Calculations on Ta at the Σ5 (310)[001] symmetric tilt grain boundary in fcc Cu (one solute atom per 0.81 nm²) with RPBE (remark: the same calculation in r2SCAN missed its lab check) yield a segregation energy at the preferred site with respect to the substitutional position in bulk Cu (negative = exothermic) of -0.82 eV.